Relaxed structures from a DFT study of As on Ga's site near the interface of pseudomorphic In0.5Ga0.5As on InP(001)

They can include metastable forms and reference structures, such as a clean host or a free molecule. Learned potentials proposed many of the starting structures, and made any amorphous part.

A periodic cell (As57Ga23In72P40, charge -2), relaxed in r2SCAN:
192
Lattice="11.8138 0 0 0 11.8138 0 0 0 35.5036" pbc="T T T"
As 10.281 1.569 0.743
As 1.535 4.35 0.745
As 4.374 7.484 0.747
As 7.439 10.272 0.74
As 4.377 1.579 0.753
As 7.437 4.348 0.753
As 10.287 7.487 0.752
As 1.534 10.251 0.755
In -0.001 0.009 2.202
In 5.904 0.009 2.212
Ga 2.957 2.97 2.227
Ga 8.862 2.955 2.224
In 0.008 5.917 2.203
In 5.907 5.921 2.202
Ga 2.961 8.868 2.236
Ga 8.87 8.899 2.214
As 10.217 4.442 3.65
As 7.504 7.424 3.63
As 1.609 1.474 3.655
As 7.507 1.474 3.676
As 4.303 4.46 3.672
As 1.609 7.379 3.676
As 4.303 10.359 3.68
As 10.22 10.364 3.682
In 0.01 2.956 5.127
In 5.899 2.963 5.141
Ga 8.869 5.961 5.071
Ga 2.943 0.014 5.158
Ga 8.861 0.017 5.165
Ga 2.959 5.922 5.169
In 0.019 8.874 5.154
In 5.922 8.886 5.153
As 7.482 4.539 6.503
As 4.309 1.476 6.604
As 10.252 1.479 6.594
As 1.59 4.435 6.604
As 4.327 7.4 6.614
As 10.233 7.364 6.565
As 7.528 10.335 6.619
As 1.586 10.368 6.627
Ga 8.861 3.07 7.903
In 5.952 0.04 8.083
Ga 2.941 2.95 8.078
In 0.012 5.929 8.085
In 5.901 5.907 8.108
Ga 2.97 8.889 8.082
Ga 8.981 8.88 8.083
In 11.705 11.706 8.161
As 7.491 1.715 9.344
As 1.561 1.446 9.514
As 10.206 4.435 9.506
As 1.583 7.43 9.546
As 7.528 7.394 9.52
As 4.273 4.438 9.554
As 4.358 10.354 9.557
As 10.007 10.425 9.664
In 11.715 8.922 10.911
Ga 2.946 0.006 11.002
In 11.775 2.923 10.978
In 5.931 2.963 10.982
Ga 2.915 5.918 10.992
Ga 8.856 5.908 11.003
In 5.946 8.843 11.037
As 8.296 0.454 11.498
As 1.562 10.321 12.438
As 4.346 1.453 12.454
As 1.57 4.402 12.463
As 7.496 4.446 12.486
As 10.272 7.329 12.473
As 4.298 7.366 12.473
As 10.217 1.551 12.61
As 7.497 10.114 12.708
In 5.977 0.001 13.929
Ga 2.95 2.918 13.886
Ga 2.952 8.875 13.905
Ga 8.875 3.035 13.995
In 0.024 5.878 13.972
In 5.894 5.904 13.966
Ga 8.887 8.664 14.016
In 11.801 11.757 13.965
As 1.584 1.483 15.403
As 7.52 1.516 15.427
As 4.291 4.377 15.402
As 1.609 7.411 15.41
As 4.297 10.344 15.397
As 10.2 10.26 15.427
As 10.224 4.451 15.495
As 7.494 7.319 15.515
Ga 2.956 5.898 16.831
Ga 2.933 11.795 16.837
Ga 8.86 11.803 16.839
In 0.008 2.94 16.909
In 5.894 2.936 16.91
Ga 8.853 5.874 16.947
In 0.005 8.845 16.921
In 5.883 8.874 16.88
As 4.345 1.364 18.341
As 10.279 1.36 18.343
As 1.546 4.523 18.341
As 4.369 7.278 18.333
As 7.439 10.427 18.334
As 7.431 4.479 18.392
As 10.274 7.292 18.383
As 1.538 10.424 18.358
In 2.954 2.95 19.892
In 8.862 2.913 19.912
In 0.005 5.894 19.949
In 5.9 5.904 19.946
In 2.955 8.844 19.889
In 8.853 8.872 19.903
In 5.899 11.806 19.931
In 11.812 11.803 19.95
P 1.47 1.495 21.406
P 7.367 1.474 21.416
P 4.431 4.404 21.411
P 10.343 4.392 21.405
P 1.472 7.397 21.41
P 7.373 7.404 21.407
P 4.435 10.304 21.401
P 10.338 10.315 21.419
In 8.861 5.901 22.849
In 2.955 11.808 22.85
In 0.001 2.947 22.899
In 5.905 2.949 22.895
In 2.953 5.902 22.861
In 0 8.854 22.895
In 5.905 8.857 22.897
In 8.856 11.806 22.869
P 4.423 1.464 24.355
P 10.329 1.467 24.36
P 1.481 4.434 24.359
P 7.389 4.435 24.353
P 4.423 7.373 24.358
P 10.329 7.369 24.354
P 1.482 10.342 24.353
P 7.385 10.337 24.364
In 2.954 2.95 25.827
In 8.859 2.953 25.828
In -0.001 5.905 25.828
In 5.907 5.904 25.826
In 2.952 8.859 25.827
In 8.861 8.854 25.828
In 0 11.81 25.827
In 5.905 11.813 25.83
P 1.474 1.475 27.302
P 7.381 1.477 27.303
P 4.431 4.429 27.302
P 10.337 4.43 27.303
P 1.474 7.383 27.303
P 7.381 7.381 27.303
P 4.429 10.336 27.303
P 10.338 10.335 27.302
In 2.953 0.001 28.778
In 8.861 0.001 28.779
In 0.001 2.954 28.777
In 5.907 2.955 28.778
In 2.954 5.908 28.779
In 8.861 5.908 28.778
In 0.001 8.861 28.779
In 5.907 8.861 28.777
P 4.423 1.487 30.247
P 10.332 1.487 30.249
P 1.482 4.424 30.248
P 7.388 4.427 30.247
P 4.425 7.394 30.249
P 10.331 7.393 30.247
P 1.482 10.332 30.248
P 7.389 10.331 30.248
In 0.003 0.005 31.709
In 5.907 0.005 31.708
In 2.954 2.957 31.75
In 8.863 2.962 31.747
In 0 5.911 31.709
In 5.91 5.913 31.71
In 2.956 8.867 31.749
In 8.862 8.864 31.748
P 1.472 1.459 33.199
P 7.376 1.466 33.19
P 4.437 4.458 33.195
P 10.342 4.46 33.199
P 1.472 7.367 33.193
P 7.38 7.367 33.2
P 4.436 10.368 33.199
P 10.345 10.363 33.194
In 2.955 0.007 34.716
In 8.862 0.013 34.695
In 0.001 2.96 34.66
In 5.908 2.962 34.658
In 2.956 5.916 34.705
In 8.863 5.916 34.716
In 0.005 8.867 34.658
In 5.91 8.869 34.66

A periodic cell (As57Ga23In72P40, charge -1, net moment 1 μB), relaxed in r2SCAN:
192
Lattice="11.8138 0 0 0 11.8138 0 0 0 35.5036" pbc="T T T"
As 10.275 1.567 0.741
As 1.534 4.347 0.745
As 4.37 7.482 0.746
As 7.44 10.267 0.739
As 4.373 1.579 0.756
As 7.435 4.343 0.755
As 10.283 7.487 0.754
As 1.531 10.249 0.756
In 5.909 0.009 2.198
In 11.807 0.007 2.193
Ga 8.856 2.946 2.219
Ga 2.949 2.967 2.226
In 0.005 5.914 2.193
In 5.9 5.917 2.195
Ga 2.956 8.864 2.228
Ga 8.86 8.889 2.212
As 10.216 4.433 3.642
As 7.498 7.411 3.637
As 1.592 1.474 3.658
As 7.504 1.468 3.681
As 4.298 4.457 3.672
As 1.605 7.374 3.673
As 4.307 10.358 3.665
As 10.213 10.363 3.678
Ga 2.943 0.008 5.128
In 5.891 2.959 5.138
In 11.81 2.957 5.132
Ga 8.855 5.925 5.062
In 0.007 8.87 5.136
In 5.908 8.879 5.139
Ga 8.86 0.008 5.162
Ga 2.952 5.916 5.162
As 7.479 4.516 6.525
As 10.235 7.328 6.541
As 4.287 1.474 6.589
As 10.212 1.5 6.612
As 1.584 4.435 6.609
As 4.316 7.4 6.611
As 7.498 10.346 6.62
As 1.599 10.355 6.599
Ga 8.84 3.077 7.984
Ga 8.866 8.778 7.99
In 0.002 0.015 8.083
In 5.912 0.049 8.083
Ga 2.938 2.947 8.073
In 0.006 5.917 8.095
In 5.897 5.913 8.092
Ga 2.966 8.887 8.08
As 7.458 1.673 9.397
As 10.303 10.154 9.419
As 4.295 4.426 9.54
As 10.227 4.431 9.542
As 1.611 7.398 9.545
As 7.502 7.391 9.543
As 1.576 1.491 9.569
As 4.344 10.345 9.555
As 8.658 11.544 10.726
In 5.913 2.99 11.017
Ga 2.931 5.886 10.997
Ga 8.861 5.904 11.002
Ga 2.958 11.812 11.004
In 11.737 2.899 11.078
In 0.028 8.827 11.063
In 5.91 8.844 11.058
As 10.104 1.412 12.478
As 4.35 1.451 12.473
As 1.575 4.409 12.471
As 7.507 4.455 12.501
As 4.289 7.346 12.482
As 10.228 7.345 12.507
As 1.58 10.374 12.498
As 7.489 10.203 12.633
Ga 2.958 2.931 13.912
Ga 8.911 2.974 13.939
Ga 2.948 8.861 13.92
In 11.763 0.04 13.957
In 0.01 5.875 13.99
In 5.902 5.907 13.983
Ga 8.87 8.767 14.03
In 5.931 11.804 13.999
As 1.602 1.488 15.414
As 7.524 1.519 15.426
As 4.305 4.382 15.416
As 1.602 7.408 15.42
As 4.302 10.303 15.423
As 10.229 10.292 15.437
As 10.214 4.414 15.468
As 7.502 7.348 15.495
Ga 2.957 5.896 16.842
Ga 2.948 11.803 16.849
Ga 8.863 11.805 16.845
In 0.012 2.941 16.914
In 5.908 2.94 16.922
Ga 8.864 5.878 16.918
In 0.01 8.852 16.934
In 5.903 8.857 16.922
As 4.36 1.368 18.347
As 10.279 1.366 18.343
As 1.546 4.525 18.344
As 4.365 7.272 18.345
As 7.449 10.434 18.345
As 7.443 4.496 18.381
As 10.277 7.287 18.372
As 1.55 10.428 18.358
In 2.957 2.95 19.897
In 8.867 2.926 19.912
In 2.959 8.848 19.903
In 8.862 8.867 19.907
In 0.002 11.806 19.949
In 5.907 11.81 19.946
In 0.007 5.9 19.953
In 5.905 5.9 19.954
P 1.472 1.496 21.404
P 7.378 1.484 21.416
P 4.435 4.402 21.411
P 10.348 4.398 21.407
P 1.475 7.4 21.412
P 7.377 7.405 21.406
P 4.441 10.307 21.406
P 10.345 10.316 21.415
In 0.004 2.948 22.902
In 5.909 2.949 22.9
In 2.956 5.902 22.864
In 8.863 5.902 22.854
In 0.002 8.856 22.9
In 5.91 8.857 22.902
In 2.956 11.809 22.855
In 8.862 11.808 22.87
P 4.425 1.465 24.356
P 10.334 1.468 24.361
P 1.484 4.434 24.36
P 7.391 4.436 24.355
P 4.426 7.373 24.359
P 10.332 7.371 24.355
P 1.485 10.343 24.355
P 7.39 10.339 24.362
In 2.956 2.95 25.829
In 8.862 2.954 25.829
In 0.001 5.905 25.829
In 5.91 5.905 25.829
In 2.955 8.859 25.829
In 8.863 8.856 25.831
In 0.003 11.812 25.83
In 5.908 11.812 25.83
P 1.476 1.476 27.304
P 7.383 1.477 27.303
P 4.433 4.43 27.303
P 10.339 4.43 27.304
P 1.476 7.383 27.303
P 7.383 7.382 27.304
P 4.432 10.337 27.304
P 10.34 10.336 27.304
In 2.955 0.001 28.778
In 8.862 0.001 28.779
In 0.001 2.954 28.777
In 5.908 2.954 28.778
In 2.955 5.907 28.779
In 8.862 5.908 28.778
In 0.002 8.861 28.778
In 5.908 8.861 28.777
P 4.423 1.487 30.249
P 7.389 4.426 30.248
P 10.331 7.393 30.249
P 1.484 10.332 30.249
P 10.332 1.488 30.25
P 1.482 4.424 30.25
P 4.425 7.394 30.25
P 7.389 10.331 30.25
In 0.003 0.003 31.706
In 5.905 0.003 31.705
In 2.953 2.955 31.748
In 8.861 2.96 31.746
In -0.001 5.91 31.707
In 5.909 5.911 31.707
In 2.955 8.865 31.747
In 8.861 8.861 31.747
P 1.47 1.457 33.201
P 7.373 1.464 33.192
P 4.437 4.457 33.196
P 10.341 4.459 33.201
P 1.47 7.366 33.195
P 7.378 7.364 33.201
P 4.435 10.366 33.2
P 10.346 10.361 33.193
In 2.954 0.006 34.713
In 8.859 0.008 34.688
In 5.905 2.96 34.655
In 11.812 2.958 34.656
In 2.954 5.913 34.699
In 8.86 5.913 34.713
In 0.002 8.865 34.654
In 5.908 8.867 34.655

A periodic cell (As57Ga23In72P40), relaxed in r2SCAN:
192
Lattice="11.8138 0 0 0 11.8138 0 0 0 35.5036" pbc="T T T"
As 4.361 1.584 0.761
As 10.267 1.585 0.76
As 7.426 4.35 0.761
As 1.518 4.351 0.758
As 4.361 7.492 0.76
As 10.269 7.491 0.756
As 1.52 10.256 0.757
As 7.423 10.263 0.759
In 5.892 0.018 2.204
In 11.803 0.016 2.196
Ga 2.937 2.968 2.232
Ga 8.843 2.965 2.236
In 5.894 5.924 2.198
In 11.8 5.921 2.196
Ga 2.939 8.876 2.232
Ga 8.848 8.879 2.224
As 1.585 1.475 3.679
As 7.497 1.471 3.686
As 4.286 4.466 3.672
As 10.195 4.466 3.675
As 1.587 7.382 3.678
As 7.494 7.397 3.669
As 4.28 10.375 3.68
As 10.2 10.368 3.672
In 5.884 2.972 5.124
In 11.787 2.962 5.127
Ga 8.841 5.936 5.141
In 5.892 8.889 5.124
In 11.801 8.88 5.127
Ga 2.933 0.02 5.166
Ga 8.855 0.004 5.161
Ga 2.936 5.922 5.155
As 4.305 1.492 6.606
As 10.176 1.521 6.609
As 1.563 4.443 6.599
As 7.47 4.472 6.576
As 4.301 7.412 6.596
As 10.212 7.406 6.608
As 1.555 10.359 6.626
As 7.451 10.378 6.613
Ga 2.945 2.974 8.047
Ga 8.782 8.855 8.029
In 5.974 0.149 8.135
In 11.788 0.076 8.074
Ga 8.722 2.948 8.076
In 5.877 5.918 8.064
In 11.793 5.913 8.083
Ga 2.96 8.893 8.063
As 1.619 1.482 9.542
As 4.314 4.415 9.532
As 10.181 4.42 9.508
As 1.645 7.355 9.514
As 7.505 7.363 9.536
As 10.253 10.263 9.498
As 4.337 10.382 9.501
As 7.676 1.405 9.628
In 5.983 2.899 10.877
In 11.807 2.963 10.948
In 5.89 8.852 10.941
Ga 2.974 5.88 10.996
Ga 8.879 5.889 11.017
In 0.064 8.791 11
Ga 2.974 11.798 11.012
As 9.685 10.991 11.817
As 4.348 1.497 12.425
As 7.458 4.438 12.446
As 10.242 1.503 12.522
As 1.58 4.423 12.47
As 4.33 7.375 12.469
As 10.233 7.359 12.486
As 1.594 10.349 12.479
As 7.457 10.258 12.565
Ga 2.976 2.946 13.891
Ga 8.791 2.986 13.925
Ga 2.965 8.862 13.905
In 0.051 0.018 14.032
In 5.891 0.067 13.977
In 0.008 5.894 13.975
In 5.903 5.896 13.962
Ga 8.845 8.768 14.004
As 1.664 1.517 15.44
As 7.519 1.503 15.434
As 4.307 4.392 15.403
As 10.223 4.372 15.405
As 1.615 7.41 15.402
As 4.337 10.295 15.396
As 10.224 10.289 15.421
As 7.497 7.341 15.47
Ga 2.958 5.899 16.836
In 0.017 2.939 16.917
In 5.904 2.952 16.919
Ga 8.876 5.859 16.873
In 0.016 8.846 16.92
In 5.914 8.848 16.927
Ga 2.993 11.797 16.852
Ga 8.88 11.791 16.854
As 4.382 1.367 18.347
As 10.285 1.365 18.335
As 1.549 4.527 18.333
As 4.366 7.271 18.335
As 10.284 7.267 18.336
As 1.562 10.427 18.331
As 7.456 10.428 18.34
As 7.454 4.502 18.355
In 2.958 2.947 19.892
In 8.871 2.932 19.906
In 0.01 5.898 19.949
In 5.913 5.9 19.945
In 2.961 8.849 19.898
In 8.87 8.847 19.892
In 0.015 11.802 19.94
In 5.92 11.805 19.954
P 1.476 1.494 21.394
P 7.387 1.487 21.407
P 4.441 4.4 21.394
P 10.35 4.399 21.397
P 1.477 7.4 21.399
P 7.383 7.401 21.395
P 4.442 10.306 21.397
P 10.353 10.305 21.391
In 0.006 2.946 22.898
In 5.911 2.948 22.897
In 2.96 5.9 22.857
In 8.865 5.9 22.855
In 0.005 8.854 22.898
In 5.913 8.854 22.898
In 2.959 11.808 22.855
In 8.871 11.801 22.86
P 4.426 1.466 24.349
P 1.485 4.434 24.349
P 7.391 4.435 24.349
P 4.427 7.372 24.349
P 10.333 7.372 24.348
P 1.485 10.342 24.348
P 10.335 1.464 24.35
P 7.393 10.339 24.35
In 2.955 2.951 25.828
In 8.862 2.95 25.826
In 0.002 5.904 25.827
In 5.909 5.904 25.828
In 2.955 8.858 25.827
In 8.863 8.856 25.829
In 0.003 11.811 25.829
In 5.909 11.811 25.827
P 1.475 1.477 27.301
P 7.381 1.477 27.299
P 4.43 4.431 27.3
P 10.337 4.431 27.299
P 1.474 7.384 27.299
P 7.381 7.384 27.301
P 4.431 10.338 27.299
P 10.337 10.337 27.3
In 2.952 0.002 28.779
In 8.859 0.001 28.779
In 5.905 2.955 28.778
In 11.812 2.955 28.778
In 2.951 5.909 28.778
In 8.859 5.908 28.779
In 5.905 8.862 28.778
In 11.812 8.862 28.778
P 4.419 1.49 30.251
P 10.326 1.49 30.25
P 1.477 4.427 30.25
P 7.384 4.427 30.25
P 4.419 7.397 30.25
P 10.326 7.396 30.251
P 1.477 10.334 30.25
P 7.384 10.334 30.251
In 5.902 0.006 31.708
In 11.808 0.006 31.708
In 8.854 2.959 31.749
In 5.901 5.913 31.708
In 11.808 5.912 31.708
In 2.948 8.866 31.749
In 8.854 8.866 31.75
In 2.947 2.959 31.75
P 1.462 1.462 33.204
P 7.368 1.464 33.203
P 4.427 4.463 33.204
P 10.334 4.462 33.203
P 1.463 7.369 33.202
P 7.369 7.369 33.204
P 4.428 10.37 33.203
P 10.333 10.371 33.203
In 2.945 0.01 34.711
In 8.85 0.012 34.71
In 5.897 2.964 34.659
In 11.803 2.963 34.657
In 2.945 5.917 34.711
In 8.851 5.915 34.711
In 5.898 8.871 34.657
In 11.805 8.87 34.655

A periodic cell (As57Ga23In72P40), relaxed in r2SCAN:
192
Lattice="11.8138 0 0 0 11.8138 0 0 0 35.5036" pbc="T T T"
As 10.276 1.565 0.747
As 7.441 10.25 0.748
As 4.372 1.573 0.758
As 1.533 4.339 0.751
As 7.436 4.337 0.757
As 4.371 7.477 0.751
As 10.281 7.479 0.758
As 1.531 10.243 0.758
In 5.909 0.002 2.19
In 11.808 0 2.19
Ga 8.857 2.945 2.22
Ga 2.949 2.957 2.228
In 0.002 5.906 2.192
In 5.901 5.91 2.191
Ga 2.955 8.858 2.227
Ga 8.86 8.87 2.222
As 1.593 1.462 3.667
As 7.506 1.46 3.678
As 4.3 4.45 3.674
As 10.214 4.431 3.657
As 1.603 7.365 3.674
As 7.504 7.381 3.658
As 4.31 10.353 3.666
As 10.211 10.356 3.679
Ga 2.952 0 5.13
In 11.807 2.948 5.129
In 5.899 2.954 5.127
Ga 8.859 5.904 5.103
In 0.004 8.861 5.126
In 5.91 8.866 5.127
Ga 8.858 0.001 5.154
Ga 2.952 5.908 5.155
As 4.3 1.476 6.592
As 10.216 1.478 6.617
As 1.583 4.426 6.605
As 7.487 4.464 6.57
As 10.231 7.346 6.565
As 4.32 7.389 6.604
As 1.603 10.34 6.591
As 7.5 10.336 6.614
Ga 8.848 3.002 8.025
Ga 8.871 8.807 8.017
In 5.895 0.011 8.067
Ga 2.943 2.948 8.063
In 0 5.906 8.083
In 5.903 5.909 8.082
Ga 2.959 8.867 8.062
In 0.006 11.8 8.069
As 1.583 1.478 9.545
As 7.42 1.606 9.473
As 4.292 4.433 9.533
As 10.21 4.427 9.542
As 1.612 7.383 9.532
As 7.506 7.389 9.539
As 10.292 10.201 9.466
As 4.315 10.339 9.544
Ga 2.951 0.004 11.002
As 8.867 0.009 11
In 5.872 2.997 11.031
In 11.808 2.96 11.021
Ga 2.955 5.911 10.994
Ga 8.858 5.91 11.005
In 0.031 8.822 11.027
In 5.912 8.862 11.014
As 4.314 1.466 12.48
As 1.591 4.45 12.478
As 7.489 4.461 12.489
As 4.316 7.376 12.477
As 10.228 7.361 12.487
As 1.585 10.357 12.479
As 10.25 1.528 12.589
As 7.472 10.306 12.572
Ga 2.95 2.958 13.921
Ga 2.953 8.868 13.919
In 5.89 0.025 14.009
Ga 8.841 3.007 13.973
In 0.003 5.902 13.987
In 5.902 5.924 13.988
Ga 8.881 8.825 13.964
In 0.018 11.803 14.013
As 1.611 1.516 15.43
As 7.505 1.522 15.435
As 4.304 4.403 15.416
As 1.602 7.423 15.415
As 7.506 7.408 15.445
As 4.296 10.311 15.426
As 10.213 10.304 15.434
As 10.213 4.425 15.452
Ga 2.952 5.913 16.846
Ga 2.955 0.007 16.861
Ga 8.859 0.006 16.858
In 0.001 2.956 16.929
In 5.899 2.965 16.935
Ga 8.86 5.918 16.884
In 0.006 8.861 16.934
In 5.903 8.87 16.927
As 10.272 1.38 18.345
As 1.543 4.539 18.341
As 4.362 7.287 18.34
As 1.543 10.445 18.349
As 7.446 10.445 18.345
As 4.363 1.382 18.351
As 7.447 4.533 18.357
As 10.273 7.296 18.36
In 2.95 2.962 19.903
In 8.86 2.954 19.907
In 2.954 8.863 19.902
In 8.858 8.874 19.909
In 5.907 0.007 19.956
In 11.812 0.004 19.954
In 0.002 5.911 19.955
In 5.902 5.914 19.954
P 1.468 1.506 21.402
P 7.376 1.504 21.407
P 4.434 4.413 21.404
P 10.344 4.411 21.402
P 1.471 7.412 21.404
P 7.375 7.414 21.402
P 4.436 10.318 21.401
P 10.343 10.322 21.408
In 2.952 0.005 22.859
In 8.859 0.006 22.866
In 5.905 2.959 22.903
In 11.813 2.958 22.903
In 2.952 5.912 22.863
In 8.859 5.912 22.859
In 0 8.865 22.903
In 5.905 8.866 22.903
P 4.423 1.473 24.353
P 10.33 1.474 24.356
P 1.481 4.443 24.354
P 7.389 4.444 24.353
P 4.423 7.381 24.354
P 10.33 7.38 24.353
P 7.388 10.349 24.355
P 1.482 10.35 24.353
In -0.001 0.004 25.831
In 5.905 0.005 25.831
In 2.952 2.958 25.83
In 8.858 2.959 25.83
In 5.905 5.911 25.831
In 11.812 5.911 25.831
In 2.952 8.865 25.83
In 8.859 8.864 25.83
P 1.474 1.481 27.302
P 7.381 1.481 27.302
P 4.43 4.434 27.302
P 10.337 4.434 27.302
P 1.474 7.387 27.302
P 7.381 7.388 27.302
P 4.43 10.341 27.302
P 10.337 10.341 27.302
In 2.952 0.004 28.778
In 8.858 0.003 28.779
In 5.905 2.957 28.778
In 11.812 2.957 28.778
In 2.952 5.91 28.78
In 8.858 5.91 28.778
In 5.905 8.864 28.778
In 11.812 8.864 28.778
P 4.422 1.488 30.25
P 7.388 4.426 30.25
P 10.33 7.394 30.25
P 1.482 10.332 30.25
P 10.33 1.488 30.251
P 1.48 4.425 30.251
P 4.423 7.395 30.251
P 7.388 10.332 30.251
In 0 0.002 31.706
In 5.904 0.003 31.706
In 2.951 2.955 31.747
In 8.858 2.958 31.747
In 5.906 5.91 31.706
In 11.811 5.909 31.706
In 2.952 8.864 31.748
In 8.859 8.861 31.747
P 1.469 1.454 33.202
P 7.373 1.458 33.198
P 4.435 4.455 33.199
P 10.341 4.456 33.203
P 1.469 7.363 33.199
P 7.377 7.362 33.202
P 4.434 10.364 33.203
P 10.344 10.36 33.198
In 2.951 0.002 34.71
In 8.858 0.001 34.695
In 5.903 2.956 34.654
In 11.811 2.954 34.654
In 2.951 5.908 34.702
In 8.858 5.909 34.71
In 0 8.861 34.654
In 5.905 8.862 34.653

A periodic cell (As57Ga23In72P40, charge +2), relaxed in r2SCAN:
192
Lattice="11.8138 0 0 0 11.8138 0 0 0 35.5036" pbc="T T T"
As 4.372 1.569 0.758
As 10.284 1.572 0.764
As 1.532 4.332 0.763
As 7.441 4.333 0.758
As 4.373 7.477 0.764
As 10.278 7.476 0.758
As 1.533 10.24 0.759
As 7.435 10.237 0.764
In 0.006 0 2.182
Ga 2.957 2.952 2.223
Ga 8.862 2.955 2.222
In 5.908 5.902 2.181
In 11.812 5.908 2.18
Ga 2.949 8.859 2.223
Ga 8.858 8.855 2.221
In 5.9 11.81 2.182
As 1.611 1.454 3.683
As 7.509 1.454 3.669
As 4.306 4.449 3.678
As 10.21 4.457 3.684
As 1.6 7.361 3.678
As 7.51 7.354 3.684
As 4.295 10.357 3.683
As 10.211 10.356 3.669
In 5.912 2.95 5.101
In 0.013 2.965 5.099
Ga 2.953 5.905 5.142
In 5.893 8.845 5.1
In 11.808 8.861 5.101
Ga 8.86 11.812 5.126
Ga 2.953 -0.001 5.161
Ga 8.86 5.906 5.161
As 4.335 1.489 6.616
As 10.23 1.481 6.583
As 1.593 4.428 6.607
As 7.49 4.408 6.623
As 4.312 7.383 6.607
As 10.23 7.404 6.623
As 1.571 10.323 6.616
As 7.489 10.331 6.584
Ga 8.924 2.97 8.039
Ga 8.794 8.84 8.04
In 0.025 0.057 8.053
Ga 2.966 2.964 8.054
In 0.007 5.91 8.065
In 5.897 5.901 8.065
Ga 2.938 8.847 8.054
In 5.878 11.753 8.053
As 1.621 1.488 9.54
As 7.487 1.477 9.535
As 4.318 4.42 9.54
As 10.221 4.437 9.542
As 1.585 7.392 9.54
As 7.496 7.374 9.542
As 4.283 10.322 9.54
As 10.231 10.334 9.536
In 0.029 2.976 10.97
Ga 2.951 5.906 10.995
Ga 8.858 5.904 11.003
In 5.875 8.834 10.97
Ga 2.951 11.811 11.004
As 8.858 11.812 11.015
In 5.878 2.969 11.069
In 0.024 8.84 11.07
As 4.295 1.459 12.484
As 10.243 1.463 12.487
As 1.583 4.446 12.486
As 7.489 4.457 12.479
As 4.32 7.363 12.486
As 10.227 7.351 12.479
As 1.608 10.349 12.484
As 7.474 10.344 12.488
Ga 2.942 2.96 13.93
Ga 8.798 2.973 13.948
Ga 2.96 8.849 13.931
Ga 8.919 8.835 13.949
In 5.877 0.052 14.018
In 0.006 5.903 14
In 5.896 5.905 14.001
In 0.026 11.755 14.019
As 1.588 1.52 15.409
As 7.505 1.51 15.437
As 4.298 4.392 15.417
As 10.216 4.381 15.403
As 1.604 7.416 15.417
As 7.498 7.429 15.403
As 4.314 10.289 15.409
As 10.211 10.297 15.438
Ga 8.858 5.906 16.842
Ga 2.951 11.812 16.843
In 5.893 2.963 16.948
In 11.807 2.95 16.946
Ga 2.951 5.904 16.856
In 0.011 8.847 16.949
In 5.908 8.86 16.946
Ga 8.857 11.811 16.876
As 4.355 1.369 18.332
As 10.269 1.371 18.344
As 1.542 4.531 18.336
As 7.451 4.538 18.331
As 4.362 7.276 18.335
As 10.267 7.271 18.331
As 1.549 10.44 18.333
As 7.448 10.436 18.345
In 2.95 2.951 19.906
In 8.857 2.956 19.908
In 2.956 8.858 19.907
In 8.863 8.853 19.908
In 5.901 0 19.959
In 5.907 5.907 19.958
In 11.812 5.902 19.958
In 0.005 11.81 19.958
P 1.47 1.498 21.395
P 7.373 1.501 21.392
P 4.437 4.404 21.391
P 10.342 4.404 21.395
P 1.469 7.406 21.391
P 7.377 7.405 21.395
P 4.436 10.311 21.396
P 10.346 10.309 21.392
In 5.905 2.952 22.905
In 11.812 2.951 22.905
In 2.953 5.905 22.86
In 8.859 5.904 22.865
In 0.001 8.857 22.905
In 5.907 8.858 22.906
In 2.952 11.811 22.865
In 8.86 11.812 22.858
P 4.423 1.466 24.348
P 10.329 1.465 24.346
P 1.482 4.436 24.346
P 7.388 4.436 24.348
P 4.423 7.373 24.346
P 10.33 7.373 24.348
P 1.482 10.342 24.348
P 7.39 10.344 24.346
In 2.952 2.951 25.83
In 8.859 2.95 25.83
In -0.001 5.904 25.831
In 5.905 5.904 25.831
In 2.952 8.857 25.83
In 8.859 8.858 25.829
In 5.906 11.811 25.83
In 11.812 11.811 25.83
P 1.473 1.474 27.299
P 7.381 1.474 27.299
P 4.43 4.427 27.299
P 10.337 4.427 27.299
P 1.474 7.381 27.299
P 7.381 7.381 27.299
P 4.43 10.334 27.299
P 10.337 10.334 27.299
In 5.905 2.95 28.776
In 11.812 2.95 28.776
In 2.951 5.904 28.777
In 8.858 5.904 28.777
In 5.905 8.857 28.776
In 11.812 8.857 28.776
In 2.951 11.811 28.777
In 8.858 11.811 28.776
P 4.423 1.482 30.251
P 10.329 1.482 30.251
P 1.481 4.419 30.251
P 7.387 4.419 30.251
P 4.422 7.388 30.251
P 10.33 7.389 30.251
P 1.48 10.326 30.251
P 7.388 10.326 30.251
In 2.952 2.951 31.743
In 8.859 2.95 31.743
In 5.904 5.903 31.702
In 11.813 5.904 31.702
In 2.951 8.857 31.743
In 8.858 8.858 31.743
In 5.906 11.81 31.702
In 11.811 11.811 31.702
P 7.377 1.449 33.206
P 1.469 1.45 33.204
P 4.434 4.452 33.206
P 10.342 4.451 33.204
P 1.469 7.356 33.206
P 7.375 7.357 33.204
P 4.435 10.358 33.204
P 10.34 10.359 33.206
In 0 2.952 34.646
In 5.907 2.95 34.646
In 5.904 8.857 34.646
In 11.812 8.859 34.646
In 2.952 5.905 34.704
In 8.859 5.904 34.698
In 2.952 11.811 34.698
In 8.859 11.812 34.705
